Calculated properties

r2SCAN+rVV10 run on Ge(110) with a single hydrogen atom chemisorbed on each first-layer germanium atom, etch step (*Ge)(*GeH)2GeH + H(g) → Ge-H-Ge, with the radical bridging the two atoms whose bond has parted (H• breaking the Ge-Ge chain bond), 1.36 nm² cell finished: length of the newly formed Ge–H bond in the product = 1.73 Å